{"formula": "AgCu5", "sg": "P4/mmm", "case": "(110) surface, 3.7 Å film", "xc": "DFT-r2SCAN", "WF [eV]": 4.68}
{"formula": "Hf2TiTe6", "case": "neutral antisite Ti on the Te sublattice (Ti_Te) (next to 3 Hf) in a sheet, 27-atom cell", "xc": "DFT-r2SCAN", "remark": "doubtful", "WF [eV]": 4.71}
{"formula": "(101) Ca4SnP surface", "sg": "No. 123", "case": "12.3 Å film", "xc": "HISS+SOC", "WF [eV]": 2.07}
{"formula": "W2S3Te", "case": "Nb-for-W substitution (Nb_W) (next to 5 S and 1 Te) in a sheet, 1 in 12", "xc": "DFT-r2SCAN", "remark": "doubtful", "WF [eV]": 5.85}
{"formula": "BaAuGe", "case": "slab model of the (11-20) surface, about 9 Å thick (on the ordered crystal's own axes), with La for the outermost Ba", "xc": "TM", "WF [eV]": 3.68}
{"formula": "(100) HfWO4 surface", "sg": "No. 109", "case": "10.2 Å film", "xc": "MS-PBEl", "WF [eV]": 3.64}
{"formula": "(001) LaNiSnSi surface", "sg": "No. 63", "case": "8.6 Å film", "xc": "DFT-PBEsol", "WF [eV]": 3.93}
{"formula": "(10-10) WRh5 surface", "sg": "No. 189", "case": "16.3 Å film", "xc": "DFT-HSE06", "WF [eV]": 4.34}